First-principles data

compound; case; theory; remark; log10 of the forward rate coefficient in s⁻¹ per surface site at 200 °C, for unit coverages of the reactants; log10 of the forward rate coefficient in s⁻¹ per surface site at 300 °C, for unit coverages of the reactants; log10 of the forward rate coefficient in s⁻¹ per surface site at 400 °C, for unit coverages of the reactants; log10 of the reverse reaction rate per site in s⁻¹ at unit coverages and 300 °C
the reaction cyclo[CCCH(O)CHCH]* + O* → cyclo[CCCCH(O)CH]* + OH* on Ru(10-15); -; harmonic transition-state theory on r2SCAN+rVV10//rev-vdW-DF2; the same calculation in rev-vdW-DF2 missed its lab check on barriers; -5.3; -2.0; 0.3; 1.1
reaction Mo(EtCp)2* + H* → Mo(EtCp)* + EtCpH* on Mo(110); EtCpH: 1-ethylcyclopentadiene; harmonic transition-state theory on r2SCAN+rVV10//rev-vdW-DF2; "the same calculation in rev-vdW-DF2 missed its lab check on barriers; the saddle is only one stage's, and another may be higher; DFT didn't follow the whole path"; -8.8; -4.9; -2.2; 2.9